{"formula": "NiRu2Ga3 intermetallic", "sg": "Cmmm, no. 65", "xc": "r²SCAN", "bulk modulus [GPa]": 206}
{"formula": "inverse spinel magnesium gallium oxide", "sg": "Imma, no. 74", "xc": "r²SCAN", "bulk modulus [GPa]": 197, "experimental value": "MgGa2O4 (spinel, Fd-3m): bulk modulus 192 GPa (derived from measured elastic constants)"}
{"formula": "V13Mo2 intermetallic", "sg": "P-1, no. 2", "xc": "r²SCAN", "bulk modulus [GPa]": 166}
{"formula": "Ni9RhPt2 intermetallic", "sg": "P4/mmm, no. 123", "xc": "r²SCAN", "bulk modulus [GPa]": 222}
{"formula": "magnesium cobalt niobium oxide Mg2CoNb2O8", "sg": "C2/c, no. 15", "xc": "r²SCAN+U", "bulk modulus [GPa]": 153}
{"formula": "SrSbO2F", "sg": "P21/m, no. 11", "xc": "r²SCAN", "bulk modulus [GPa]": 37}
{"formula": "magnesium rhodium tin germanide Mg2Rh4SnGe", "sg": "P4/mmm, no. 123", "xc": "r²SCAN", "bulk modulus [GPa]": 174}
{"formula": "EuBrCl", "sg": "Pnma, no. 62", "xc": "r²SCAN+rVV10", "bulk modulus [GPa]": 43}
{"formula": "C8H2CdCl2O4", "sg": "P21/c, no. 14", "xc": "r²SCAN+rVV10", "bulk modulus [GPa]": 16}
{"formula": "VMnRhIr", "sg": "Pmmm", "xc": "r²SCAN", "bulk modulus [GPa]": 208}
{"formula": "KAu5 intermetallic", "sg": "P6/mmm, no. 191", "xc": "r²SCAN", "bulk modulus [GPa]": 92}
{"formula": "barium yttrium iron oxide Ba2YFeO5", "sg": "Cmc21, no. 36", "xc": "r²SCAN+U", "bulk modulus [GPa]": 75}
{"formula": "Y5RuPd4 intermetallic", "sg": "P4/mmm, no. 123", "xc": "r²SCAN", "bulk modulus [GPa]": 101}
{"formula": "Fe8Si2B3", "sg": "Pmmn", "xc": "r²SCAN", "bulk modulus [GPa]": 206}
{"formula": "scandium silver silicide Sc2AgSi3", "sg": "Fmmm, no. 69", "xc": "r²SCAN", "bulk modulus [GPa]": 103}
{"formula": "Ni4Ir intermetallic", "sg": "I4/m, no. 87", "xc": "r²SCAN", "bulk modulus [GPa]": 239}
{"formula": "C34H30N2NiO12", "sg": "P-1, no. 2", "xc": "r²SCAN+rVV10", "bulk modulus [GPa]": 24}
{"formula": "gold gallium antimonide Au2Ga2Sb", "sg": "P63/mmc, no. 194", "xc": "r²SCAN", "bulk modulus [GPa]": 88}
{"formula": "(H3O)(HF)F", "sg": "P21/c, no. 14", "xc": "r²SCAN+rVV10", "bulk modulus [GPa]": 18}
{"formula": "Ba2Ca2Bi2S", "sg": "I4/mmm", "xc": "r²SCAN+rVV10", "bulk modulus [GPa]": 36}
{"formula": "yttrium zinc telluride Y2ZnTe", "sg": "Cmcm, no. 63", "xc": "r²SCAN+rVV10", "bulk modulus [GPa]": 65}
{"formula": "Nb4MnRh5 intermetallic", "sg": "P4/mmm, no. 123", "xc": "r²SCAN", "bulk modulus [GPa]": 218}
{"formula": "CrNi2Pd intermetallic", "sg": "P4/mmm, no. 123", "xc": "r²SCAN", "bulk modulus [GPa]": 175}
{"formula": "Th7Co3", "sg": "P63mc", "xc": "r²SCAN", "bulk modulus [GPa]": 74}